* SnPb<sub>4</sub>Se<sub>5</sub>(11-20) surface (space group #166), thickness t = 8.6 Å: PBE IP 4.6 eV
* 3C-silicon carbide(110) surface (space group #216), H-passivated thin film, t = 12.3 Å: PBEsol+D3 IP 5.1 eV
* TiO2-II (space group Pbcn), (010) surface, 11.0 Å film: PBEsol IP 7.2 eV [expt.: TiO2 (anatase, I41/amd): ionisation energy = 7.3 eV (valence band maximum relative to vacuum)]
* BiTeI (bismuth telluroiodide) (space group #186), two-dimensional crystal, 4-layer stack: PBEsol+D3 (remark: doubtful) IP 4.2 eV
* Ga<sub>2</sub>TeSe (space group #186), two-dimensional crystal, 1L nanosheet: LDA (remark: doubtful) IP 5.6 eV
* SnGeSi (space group P3m1), (11-20) surface, 4.2 Å film, hydrogen-capped: r²SCAN IP 5.1 eV
* berndtite (tin disulfide) (space group #164), two-dimensional crystal, 1L nanosheet: PBE+D3(BJ) IP 6.8 eV [expt.: SnS2 (P-3m1): ionisation energy = 6.44 eV (single crystal, 300 K, slight surface contamination, possible band bending, XPS)]
* CdI2-type hafnium diselenide, two-dimensional crystal, 3-layer stack: HSE06@PBE IP 5.9 eV
* Hg<sub>4</sub>MgTe<sub>5</sub>(100) surface (space group #119), thickness t = 4.6 Å: PBEsol IP 5.2 eV
* AlGaS<sub>3</sub>(100) surface (space group #12), thickness t = 22.7 Å: revPBE IP 6.1 eV
* diamond-cubic germanium(001) surface, H-passivated thin film, t = 13.0 Å: PBE IP 4.6 eV
* ZnP<sub>2</sub> (zinc diphosphide), (001)-cut slab, thickness of about 14 Å, with substitution of the outermost P by Sb: PBE0@PBE IP 5.2 eV